With r2SCAN, we obtain for YTaGa in #129 (on the lattice of ScTaGa) a room-temperature resistivity of 28.7 μΩ cm.

Calculations on YNi4Ge in Cmmm with MACE-MPA-0 (machine-learned potential) yield a K0 of 149 GPa.

With r2SCAN, we obtain for LaThN2I in P21/m (at 1 GPa) a volume of 25.6 Å³ per atom.

With mBEEF, we obtain for Ta4Nb3 in I4/mmm an enthalpy of formation of 0.00 eV per atom.

Calculations on YCoSi in #129 with HSE06 (remark: doubtful: it relaxed to a cell whose proportions differ from the given one's by over 8%) yield a DOS near EF (about ±0.2 eV) of 0.287 states/eV per atom, a spin polarization P close to the Fermi level of 0.87 % and a largest on-site spin moment of 1.793 μB.

With HSE06, we obtain for Sr4SeTe3 in #65 a calculated E_gap of 2.51 eV.

Calculations on CdHg3S4 in #215 with r2SCAN yield an enthalpy of formation of -0.38 eV per atom.

Calculations on Al2ZnGeO6 in #146 with rigid-ion Morse (force field) yield a lowest ω_opt(Γ) (< 0 if imaginary) of 187.4 cm^-1.